Crystal & Symmetry & Functional & Remark & Highest optical phonon frequency at Γ [cm-1] \\
\hline
Ru2CoPdSi8 & R3m & PET-OMat-S (machine-learned potential) & without LO-TO splitting & 359 \\
Cu4GeP10 & R3m & MACE-MPA-0 (machine-learned potential) & without LO-TO splitting & 395 \\
Cu2Co2PAs & P4mm & PET-OMat-S (machine-learned potential) & without LO-TO splitting & 409 \\
V2Ti & Fd-3m & PET-OMat-S (machine-learned potential) & without LO-TO splitting & 304 \\